Simulation summary

Within PBEsol (partly with r2SCAN force constants) + T-matrix and Boltzmann transport, a silver-on-carbon substitution in 4H-carborundum (4H phase, 1×10²⁰ cm⁻³ defects on C h sites, charge state +3, without free-carrier scattering, orientationally averaged) (remark: the same calculation in r2SCAN missed its lab check on dopants that give free carriers; from a small supercell, whose images affect the defect strongly) is found to have a lattice thermal conductivity at 300 K (with only the defect's mass change) of 156 W/(m K).